DFT results

Q: What does PBE0-D3(BJ) on r2SCAN+rVV10 geometries give for the reaction Si-O + HCl → Si-Cl + H-O of one molecule with one Si-O bond in amorphous Si₄₀O₇₀ (SiOₓ, x = 1.75) (at one 1.62 Å bond picked as typical, with the attacked Si bonded to 4 O, and the leaving O to 2 Si at an angle of 127° to the bond) (remark: the glass is a bond-switching model)?
A: The calculated gamma-point energy gap of the simulation cell before exposure to the molecule is 6.54 eV, the calculated Γ-point electronic gap of the cell in the initial state (molecule in place, not yet reacted) is 6.53 eV, the calculated transition-state band gap at Γ is 6.60 eV and the calculated HOMO–LUMO gap of the product cell at Γ is 6.63 eV.

Q: What does r2SCAN+rVV10 give for a C atom (in C2H6Al; bonded to 3 H and Al; one of 2 alike) of the adsorbed product of the step AlMe3 → AlMe2* + Me* on pristine aluminum (111) substrate (coverage 0.91 per nm²) (remark: the product may have lower forms)?
A: The d_min(C–H) is 1.09 angstrom, the longest C–H bond length is 1.10 angstrom, the carbon–aluminum bond length is 1.97 angstrom and the perpendicular height above the outermost heavy atom of the adsorbate-free substrate is 3.4 angstrom.

Task: estimate the HSE06 on r2SCAN geometries result for a Ga atom (bonded to 4 O; 2.81 Å from the defect) at interstitial H (charge +1; as a hydroxyl; nearest metals Ga at 2.4 Å, Ga at 2.4 Å, Ga at 2.8 Å, Ga at 3.0 Å and Ga at 3.3 Å) in Ga₂O₃ with an amorphous structure (remark: such values missed their lab check; a learned potential made the glass; the sign means little, as η is near 1).
Answer: ⁷¹Ga NMR quadrupolar coupling parameter C_Q -7.5 MHz

Q: What does rev-vdW-DF2 give for gaseous Ga(Me)3 (from the crystal with space group C2/c, 8 formula units per primitive cell)?
A: The lowest harmonic frequency ω_min is 14 cm⁻¹.

Task: estimate the HISS result for N replacing O near the interface of an amorphous Al₂O₃ layer on amorphous InGaZn₄O₇ (6.4 Å into the amorphous InGaZn4O7 from interface 1, at a site bonded to 1 Ga + 1 In + 2 Zn) (remark: one site in one model; a metastable level in HSE06; includes a wider rearrangement of the stack; not converged with the cell's size; the same calculation in HSE06 missed its lab check).
Answer: (+4/+3) charge transition level above the VBM of amorphous InGaZn₄O₇ 1.66 eV and (+3/+2) charge transition level above the VBM of amorphous InGaZn₄O₇ 1.66 eV

Task: estimate the r²SCAN result for an O atom (bonded to 2 In and 2 Zn; 3.72 Å from the defect) at an O vacancy holding one H (charge +1; as H on metal; the missing O was bonded to 2 In and 2 Zn; nearest metals Zn at 1.9 Å, Zn at 2.0 Å, In at 2.2 Å, In at 2.4 Å and Ga at 3.3 Å) in amorphous In-Ga-Zn oxide (In:Ga:Zn = 5:1:3) (remark: not checked against measurements; a learned potential made the glass; without the cell's charged background, about 0.2 eV higher per unit of positive charge; with the core hole its sign may differ).
Answer: initial-state O 1s core-level binding energy shift relative to the O average in the defect-free film 0.14 eV and initial-state O 1s core-level binding energy shift relative to the same atom in the defect-free structure -0.08 eV

Task: estimate the r2SCAN on PBEsol geometries result for interstitial H at the 1/2⟨111⟩ screw dislocation in Ta [Im-3m] (Burgers vector 1/2⟨111⟩, line along ⟨111⟩, one defect per 8.5 Å of line) (remark: this method missed its lab check; only the best place tried, as it's hardly bound or is repelled).
Answer: Eb to the dislocation, positive if attractive -0.02 eV

Task: estimate the HSE06 on r2SCAN+rVV10 geometries result for cadmium-doped ZnO, hexagonal BN-like polymorph with planarity enforced, 8.33% cation-site doping (clamped to the wurtzite phase's (0001) plane at +1% biaxial strain, one quasi-random Zn44Cd4O48 cell) (remark: this method missed its lab check).
Answer: calculated Eg (counting any defect levels) 2.6 eV

Task: estimate the r²SCAN result for Zn₂SnO₄ (P₄₁₂₂) with 3.12% of the Zn atoms replaced by W (7.7×10²⁰ cm⁻³) (periodic array of neutral dopants, site beside 6 O, at the undoped r2SCAN lattice, site symmetry 2) (remark: not checked against measurements).
Answer: mean W nearest-neighbour bond length 2.121 angstrom, smallest first-neighbour distance around tungsten 2.097 angstrom, largest first-shell W–neighbor separation 2.143 angstrom, displacement of the W atom from its ideal lattice site 0.07 angstrom, total spin moment per impurity 3 Bohr magnetons and mean undoped-host bond length at the substitution site 2.123 angstrom

Task: estimate the r2SCAN+rVV10 result for pyridine adsorbed on α-cristobalite SiO2(101) with 4.9 Cl per nm² (coverage 0.61 per nm², intact) (remark: not checked against measurements).
Answer: adsorption energy, defined as E(adsorbate/surface) − E(surface) − E(free adsorbate) -0.39 eV

Q: What does PBEsol on HSE06 geometries give for a strontium–strontium defect pair (Sr(Hf)–Sr(Hf)) in polar orthorhombic hafnium dioxide [Pca2₁] (charge -1, spin 1/2, about C1 symmetry, nucleus: Hf with 7 O at 2.02 to 2.29 Å, 3.99 Å from the atom with the most spin) (remark: the electron may be partly the host's own; the isotropic part lacks core polarization)?
A: The ¹⁷⁷Hf isotropic hyperfine parameter a_iso is 21.8 MHz and the ¹⁷⁷Hf dipolar HFC A_dip (A∥ = A_iso + 2A_dip) is 6.86 MHz.

Q: What does HSE06 on r2SCAN geometries give for an O atom (bonded to 2 In and 1 Ga; 3.17 Å from the defect) at an O vacancy (charge +2; the missing O was bonded to 1 In and 2 Ga; nearest metals Ga at 2.2 Å, In at 2.2 Å, Ga at 2.8 Å, Zn at 3.0 Å and In at 3.1 Å) in a-In–Ga–Zn–O with cation ratio In:Ga:Zn = 2:3:1 (remark: such values missed their lab check; a learned potential made the glass)?
A: The nuclear quadrupole coupling constant C_Q of ¹⁷O is 5.54 MHz.

Q: What does PBEsol give for anatase TiO2 with 2 In for Ti and 1 Mo for Ti in 16 formula units (lowest arrangement found, stress-free, space group C2, the ideal anatase cell's axes a ≤ b) (remark: the same calculation in r2SCAN+rVV10 missed its lab check; functionals disagree on whether it's polar; the cell is polar, so this may be a frozen ferroelectric's response)?
A: The soft phonon frequency for polarization along a is 100 cm⁻¹, the ω_soft (E ∥ b) is 100 cm⁻¹, the soft-mode frequency ωs in the c direction is 303 cm⁻¹, the a-axis soft-mode contribution normalized to the a-axis ionic dielectric constant is 0.11, the b-axis soft-mode contribution normalized to the b-axis ionic dielectric constant is 0.11 and the relative contribution of the soft mode to the lattice dielectric constant along c is 0.29.

Q: What does DD-r2SCAN give for a scandium–tungsten defect pair (Sc(Hf)–W(Hf)) in ordered Hf₀.₅Zr₀.₅O₂ [Pc] (an ordered alloy, in its lowest form at each charge) (remark: its two charges lie on unlike sites or axes; not checked against measurements)?
A: The charge-state transition level (+1/0) referenced to the VBM is 3.54 eV, the pressure derivative of the (+1/0) level position above the valence-band maximum is 2 meV/GPa and the rate of change with pressure of EC − ET for the (+1/0) level is 12 meV/GPa.

Task: estimate the r2SCAN on r2SCAN+rVV10 geometries result for a surface W atom (bonded to O and 10 W, and to N of the adsorbate; 1.0 Å below the adsorbate-free surface's top heavy atom; one of 2 alike) beside the adsorbed product of the step Ti(NMe2)4 → Ti(NMe2)3* + NMe2* on W(110) with half a monolayer of O adsorbed at three-fold hollows in a (2×1) pattern (coverage 0.88 per nm²) (remark: the product may have lower forms).
Answer: Bader atomic charge q(W) in the electronic ground state 0.49 e and Bader atomic charge q(W) in the core-hole final state, hole charge counted -0.07 e

Q: What does optB88-vdW//rev-vdW-DF2 give for *CH₂N(CH₂)CH₂CH₂N → *CH₂N(CH)CH₂CH₂N + *H on the Co/Si-terminated CoSi₂(110) facet (remark: the same calculation in rev-vdW-DF2 missed its lab check)?
A: The forward activation barrier from the adsorbed reactant is 0.73 eV.

Task: estimate the r2SCAN ΔSCF on HSE06 geometries result for an N atom (bonded to 1 Si at 1.77 Å and 3 Ga at 1.98 to 2.04 Å; bonded to the added Si; 1.4 Å into the GaN from the interface at the Ga face (0001) of GaN) at a Ga dangling bond (backed by three N) with Si in place of the Ga (charge +1; spin moment 1 μB; 0.8 Å into the GaN from the interface at the Ga face (0001) of GaN) in a stack of GaN/SiO₂ heterostructure formed on the polar surfaces of GaN (remark: atoms' shifts narrowly missed their lab check; one small model of the interface; the mean of any spin-split line).
Answer: N 1s binding energy shift with respect to the same atom without the defect 1.02 eV

Task: estimate the LC-ωPBE-D3(BJ)/SMD//B3LYP-D4 result for Mo–O bond cleavage in MoO₂(OH)-OMoO₂OH (MoO₃ cluster model) by acetic acid in aqueous solution (3 further explicit waters, etchant at 1 mol/L, a path on which the metal first binds the new group) (remark: this method missed its lab check; includes the metal's uptake of water; the metal may hold too few waters; forms with a further bridge, which can be much lower, were left out).
Answer: Gibbs free energy of the third intermediate (bond intact, new non-water ligand on the metal) relative to the separated reactants at 25 °C 14.6 kJ mol⁻¹ and G_rel of the product complex (25 °C, reference: infinitely separated reactants) 15.6 kJ mol⁻¹

Task: estimate the LDA + Landauer transport result for Mn substituting for Ti at the (101) twin boundary in C54 TiSi2 (2.49 solute atoms per nm², with a the shortest axis and c the longest) (remark: the same calculation in r2SCAN missed its lab check on pure metals' clean boundaries; what a magnetic solute adds depends strongly on the functional; the functionals differ on the solute's moment; may not be converged; its magnetic state is unsure).
Answer: specific resistance of the spin-up channel 4.52 fΩ m² and spin-resolved specific resistance (spin down) 3.92 fΩ m²

Task: estimate the r2SCAN+rVV10//rev-vdW-DF2 result for Co(acac)3 adsorbed on Co/Si-terminated CoSi(100) precovered with 3.8 I per nm² (1.56 nm² cell, acac: acetylacetonate) (remark: the same calculation in rev-vdW-DF2 missed its lab check on clean surfaces; the search may have missed a lower arrangement of the layer; the slab's lower magnetic state isn't used).
Answer: energy of adsorption (negative = exothermic) -1.67 eV and shift in adsorption energy vs. the clean surface (positive if weaker) 0.87 eV

Task: estimate the r2SCAN with a full core hole result for the mean spectrum of 8 random O atoms in a-In–Ga–Zn–O with cation ratio In:Ga:Zn = 1:4:1 (defect-free, quenched sample 6, 1 eV broadening, energy scale calibrated to ZnO's measured peak) (remark: such values missed their lab check; a learned potential made the glass).
Answer: photon energy at which the O K-edge absorption cross section first reaches 0.25 Mb 532.33 eV, center of mass of the O K-edge XAS spectrum between 528 and 548 eV 538.68 eV and O K-edge absorption peak energy (single peak) 534.7 eV

Task: estimate the r2SCAN+rVV10 result for a Cl atom (bonded to 2 Zr of the surface) of reacted GeCl4 (split into Cl3Ge (on O and Zr) and Cl (on Zr)) on pristine monoclinic ZrO₂(1̄11) (coverage 0.75 per nm²) (remark: other products may be lower).
Answer: length of the shortest bond from chlorine to surface zirconium 2.63 angstrom, distance from Cl to the farthest surface Zr atom bonded to it 2.99 angstrom and perpendicular height above the outermost heavy atom of the adsorbate-free substrate 0.9 angstrom

Q: What does r2SCAN ΔSCF on r2SCAN+rVV10 geometries give for a Cl atom (bonded to 3 F, and to N of the surface) of intact adsorbed ClF3 on Si(100)-(2×1), with one NH2 and one H on each dimer, and every NH2 on the same side of the row (coverage 0.85 per nm²) (remark: not checked against measurements; at best metastable, as a reacted form is lower)?
A: The Cl 2p3/2 CLS in the initial-state approximation, relative to Cl bonded to 3 F in an isolated ClF₃ molecule is -2.30 eV.

Q: What does PBE0-D3(BJ)/SMD//B3LYP-D4 give for the aqueous cleavage of the Si-O bond of Si(OH)F2-OH by HF2⁻ (3 further explicit waters, etchant at 1 mol/L, associative path) (remark: this method missed its lab check)?
A: The relative Gibbs energy of TS3 (Si-O scission, 25 °C, separated reactants = 0) is 24.2 kJ mol⁻¹ and the G_rel of the product complex (25 °C, reference: infinitely separated reactants) is -16.9 kJ mol⁻¹.